DFT results

r²SCAN+U gives alpha-aluminum oxide a net magnetization of 0.0 μB/atom. r²SCAN gives TaRe2B6 [R-3m] a net magnetization of 0.0 μB/atom. r²SCAN predicts that Ba2Sb [P4/nmm] has a net magnetization of 0.0 μB/atom. PBE gives LiMn3FeF10 [C2] a net magnetization of 0.0 μB/atom.